formula & space group & system & method & remark & result \\
\hline
diffusion of the pair of substitutional O and a vacancy on N sites along the Σ3 (112)[1-10] symmetric tilt grain boundary in rock-salt TiN & - & - & r2SCAN & not checked against measurements & activation energy for migration along [1-10] 2.63 eV; activation energy for migration along [11-1] 3.93 eV; minimum migration barrier over directions, relative to the bulk value -0.77 eV; migration barrier in the easiest direction minus the bulk's, plus the segregation energy -1.93 eV \\
TaC & Fm-3m & Ga$_\text{i}$ migration & PBEsol on r²SCAN geometries & not checked against measurements & activation energy for migration in three dimensions 2.85 eV; transition-state solution energy of Ga, highest saddle, vs. elemental bulk Ga 11.53 eV; true interstitial energy above the ground-state configuration on a host lattice site 0.55 eV; interstitial migration energy E$_m$ along a path that never takes a substitutional site 2.30 eV \\
RuAl & Pm-3m & W diffusion by exchange with a vacancy, W substituting for Ru together with an Ru vacancy as the initial state, whose lowest-energy solute-vacancy complex places W on an Al site & RPBE on r²SCAN geometries & not checked against measurements; an upper bound; activation energies built on it missed their lab check & activation energy for migration in three dimensions 2.49 eV; highest saddle-point energy for solute jumps, relative to the most stable solute–vacancy pair 2.22 eV \\
theta-Al$_2$O$_3$ & - & Sb$_\text{i}$ migration, path: the lowest for long-range travel along one line, charge -1 & PBEsol & not checked against measurements & activation barrier for hopping 0.37 eV; pressure derivative of the migration barrier, dE_m/dP 3.1 Å^3; slope of migration energy vs. tensile biaxial strain in the (001) plane -25 meV/%; strain derivative of the migration barrier for uniaxial stress along [100] (tensile strain positive) 3 meV/% \\
Ti$_5$Si$_3$ & P6$_3$/mcm & Sb diffusion by exchange with a vacancy, Sb substituting for Ti together with an Ti vacancy as the initial state, whose lowest-energy solute-vacancy complex places Sb on an Si site & optB86b-vdW on r²SCAN geometries & not checked against measurements; an upper bound; activation energies built on it missed their lab check & E$_m$ along [001] 2.31 eV; upper-bound activation energy for migration in three dimensions 3.11 eV; highest saddle-point energy for solute jumps, relative to the most stable solute–vacancy pair 0.60 eV \\
Ti$_2$N & P4$_2$/mnm & Ga diffusion by exchange with a vacancy, occupying the Ti lattice site, associated with a missing Ti atom & RPBE on r²SCAN geometries & not checked against measurements; activation energies built on it missed their lab check & E$_m$ along [001] 2.18 eV; upper-bound activation energy for migration in three dimensions 2.32 eV; highest saddle-point energy for solute jumps, relative to the most stable solute–vacancy pair 2.18 eV \\
Mo & Im-3m & Bi migration by the vacancy mechanism, on Mo's site, paired with a vacancy of Mo & optB86b-vdW on r²SCAN geometries & not checked against measurements & activation energy for migration in three dimensions 1.79 eV; highest saddle-point energy for solute jumps, relative to the most stable solute–vacancy pair 0.31 eV; E$_b$(solute–vacancy), with E$_b$ > 0 for attraction 0.94 eV \\
IrAl & Pm-3m & Ti diffusion by exchange with a vacancy, occupying the Ir lattice site, associated with a missing Ir atom & r2SCAN & not checked against measurements; the ideal crystal is unstable in this method; an upper bound; activation energies built on it missed their lab check & activation energy for migration in three dimensions 5.02 eV; highest saddle-point energy for solute jumps, relative to the most stable solute–vacancy pair 2.54 eV \\
diffusion of the pair of substitutional Mo and a vacancy on Al sites along the coincidence interface of Al3Sc(111) with O-terminated α-quartz SiO2(0001) & - & 3:4 supercell match, relative rotation 30°, with the strain (1.7% and 1.7%) applied to SiO$_2$ & PBEsol & the same calculation in r2SCAN missed its lab check; an idealized interface; a lower structure may exist & activation energy for migration along [10-1] 3.02 eV; activation energy for migration along [-12-1] 3.02 eV; minimum migration barrier over directions, relative to the bulk value 1.06 eV; migration barrier in the easiest direction minus the bulk's, plus the segregation energy -0.95 eV \\
NiSi$_2$ & Fm-3m & Ag$_\text{i}$ migration & RPBE on r²SCAN geometries & not checked against measurements & activation energy for migration in three dimensions 0.89 eV; transition-state solution energy of Ag, highest saddle, vs. elemental bulk Ag 4.81 eV \\
Si2N2O & Cmc21 & Mo migration by the interstitial mechanism, path: the lowest for long-range travel along one line, charge +2 & HSE06 & not checked against measurements & activation barrier for hopping 0.47 eV \\
W & Pm-3n & Ca diffusion by exchange with a vacancy, occupying the W lattice site, associated with a missing W atom & PBEsol on r²SCAN geometries & not checked against measurements & E$_m$ along [010] 4.03 eV; upper-bound activation energy for migration in three dimensions 4.60 eV; highest saddle-point energy for solute jumps, relative to the most stable solute–vacancy pair 3.69 eV; E$_b$(solute–vacancy), with E$_b$ > 0 for attraction 2.00 eV \\
theta-TaN & P-6m2 & Pd migration by the vacancy mechanism, path: the lowest for long-range travel within one plane, on Ta's site, paired with a vacancy of Ta & r2SCAN & not checked against measurements & activation barrier for hopping 2.65 eV \\
Ti$_3$SiC$_2$ & P6$_3$/mmc & Na$_\text{i}$ migration & optB86b-vdW on r²SCAN geometries & not checked against measurements & migration barrier within the (001) plane 0.17 eV; upper-bound activation energy for migration in three dimensions 6.03 eV; transition-state solution energy of Na, highest saddle, vs. elemental bulk Na 4.10 eV \\
HfB2 & P6/mmm & Cr migration by the interstitial mechanism & optB86b-vdW on r²SCAN geometries & not checked against measurements & migration barrier within the (001) plane 1.43 eV; activation energy for migration in three dimensions 1.61 eV; true interstitial energy above the ground-state configuration on a host lattice site 0.73 eV; interstitial migration energy E$_m$ along a path that never takes a substitutional site 0.70 eV \\
W$_2$C & P-31m & K diffusion by exchange with a vacancy, occupying the W lattice site, associated with a missing W atom & optB86b-vdW on r²SCAN geometries & not checked against measurements; activation energies built on it missed their lab check & activation energy for migration in three dimensions 4.62 eV; highest saddle-point energy for solute jumps, relative to the most stable solute–vacancy pair 4.62 eV \\
HfN & Fm-3m & Fe$_\text{i}$ migration & RPBE on r²SCAN geometries & not checked against measurements & activation energy for migration in three dimensions 0.20 eV; transition-state solution energy of Fe, highest saddle, vs. elemental bulk Fe 7.06 eV; true interstitial energy above the ground-state configuration on a host lattice site 0.05 eV; interstitial migration energy E$_m$ along a path that never takes a substitutional site 0.15 eV \\
Ti$_2$CN & I4$_1$/amd & K diffusion by exchange with a vacancy, ordered compound, not a random alloy, X_Ti–V_Ti pair (X = migrating atom) & optB86b-vdW on r²SCAN geometries & not checked against measurements; activation energies built on it missed their lab check & activation energy for migration in three dimensions 4.81 eV; highest saddle-point energy for solute jumps, relative to the most stable solute–vacancy pair 3.03 eV \\
WN & Pm-3m & Ca migration by the interstitial mechanism & PBEsol on r²SCAN geometries & not checked against measurements & activation energy for migration in three dimensions 6.80 eV; transition-state solution energy of Ca, highest saddle, vs. elemental bulk Ca 7.15 eV \\
RhSi & Pnma & Sc diffusion by exchange with a vacancy, Rh-site species + V_Rh pair, cell setting with b < a < c & r2SCAN & not checked against measurements; an upper bound; activation energies built on it missed their lab check & E$_m$ along [010] 3.12 eV; upper-bound migration barrier for diffusion in the (001) plane 3.19 eV; upper-bound activation energy for migration in three dimensions 3.46 eV; highest saddle-point energy for solute jumps, relative to the most stable solute–vacancy pair 1.69 eV \\
Ni$_2$Al$_3$ & P-3m1 & Bi diffusion by exchange with a vacancy, occupying the Al lattice site, associated with a missing Al atom & RPBE on r²SCAN geometries & not checked against measurements; an upper bound; activation energies built on it missed their lab check & migration barrier within the (001) plane 1.68 eV; upper-bound activation energy for migration in three dimensions 2.23 eV; highest saddle-point energy for solute jumps, relative to the most stable solute–vacancy pair 0.81 eV \\
WC & P-6m2 & Sc migration by the vacancy mechanism, on W's site, paired with a vacancy of W & PBEsol on r²SCAN geometries & not checked against measurements; activation energies built on it missed their lab check & migration barrier within the (001) plane 3.96 eV; upper-bound activation energy for migration in three dimensions 4.04 eV; highest saddle-point energy for solute jumps, relative to the most stable solute–vacancy pair 1.48 eV \\
NiAl & Pm-3m & Cd diffusion by exchange with a vacancy, occupying the Ni lattice site, associated with a missing Ni atom & PBEsol on r²SCAN geometries & not checked against measurements; an upper bound; activation energies built on it missed their lab check & activation energy for migration in three dimensions 2.65 eV; highest saddle-point energy for solute jumps, relative to the most stable solute–vacancy pair 1.25 eV \\
Al & Fm-3m & Ru migration by the vacancy mechanism, on Al's site, paired with a vacancy of Al & RPBE on r²SCAN geometries & not checked against measurements & activation energy for migration in three dimensions 1.80 eV; highest saddle-point energy for solute jumps, relative to the most stable solute–vacancy pair 1.80 eV; E$_b$(solute–vacancy), with E$_b$ > 0 for attraction -0.06 eV \\
rutile GeO$_2$ & P4$_2$/mnm & W$_\text{i}$ migration, path: the lowest for long-range travel along one line, charge +3 & r2SCAN & not checked against measurements & activation barrier for hopping 2.46 eV \\
diffusion of the interstitial C along the coincidence interface of Si-terminated CoSi2(111) with β-Si3N4(0001) & - & matched at 4:1 surface cells, rotated by 0°, Si3N4 strained by -1.2% and -1.2% & PBEsol & the same calculation in r2SCAN missed its lab check; an idealized interface; depends on the coverage, as the cell is narrow & activation energy for migration along [-101] 1.45 eV; activation energy for migration along [1-21] 1.45 eV \\
Ru2Al3 & I4/mmm & Sc migration by the vacancy mechanism, on Al's site, paired with a vacancy of Al & PBEsol on r²SCAN geometries & not checked against measurements; an upper bound; activation energies built on it missed their lab check & migration barrier within the (001) plane 1.18 eV; upper-bound activation energy for migration in three dimensions 3.67 eV; highest saddle-point energy for solute jumps, relative to the most stable solute–vacancy pair 0.64 eV \\
MoSi$_2$ & I4/mmm & K diffusion by exchange with a vacancy, occupying the Si lattice site, associated with a missing Si atom & PBEsol on r²SCAN geometries & not checked against measurements; activation energies built on it missed their lab check & migration barrier within the (001) plane 1.46 eV; upper-bound activation energy for migration in three dimensions 2.32 eV; highest saddle-point energy for solute jumps, relative to the most stable solute–vacancy pair 0.24 eV \\
wurtzite BeO & P63mc & Na migration by the interstitial mechanism, path: the lowest for long-range travel within one plane, charge +1 & HSE06 & not checked against measurements & activation barrier for hopping 0.55 eV; pressure derivative of the migration barrier, dE_m/dP 0.2 Å^3; slope of migration energy vs. tensile biaxial strain in the (001) plane 97 meV/%; strain derivative of the migration barrier for uniaxial stress along [100] (tensile strain positive) 36 meV/% \\
diffusion of the pair of substitutional Mg and a vacancy on Ni sites along the (110) twin boundary in MnP-type NiSi & - & - & PBEsol & not checked against measurements; the defect's lowest form includes an antisite, and might come apart; a path might leave an antisite behind & activation energy for migration along [001] 2.15 eV; activation energy for migration along [1-10] 2.15 eV; minimum migration barrier over directions, relative to the bulk value -0.13 eV; migration barrier in the easiest direction minus the bulk's, plus the segregation energy -1.61 eV \\
diffusion of the pair of substitutional Cl and a vacancy on Al sites along the Σ5 (210)[001] symmetric tilt grain boundary in L12 Al3Sc & - & - & r2SCAN & not checked against measurements & activation energy for migration along [001] 1.72 eV; activation energy for migration along [1-20] 1.99 eV; minimum migration barrier over directions, relative to the bulk value 0.12 eV; migration barrier in the easiest direction minus the bulk's, plus the segregation energy -2.31 eV \\
diffusion of the pair of substitutional Mg and a vacancy on Al sites along the (211) twin boundary in θ-CuAl2 & - & - & RPBE & not checked against measurements; a lower path may exist & activation energy for migration along [01-1] 1.00 eV; migration barrier in the plane, perpendicular to [01-1] 1.00 eV; minimum migration barrier over directions, relative to the bulk value 0.05 eV; migration barrier in the easiest direction minus the bulk's, plus the segregation energy -0.38 eV \\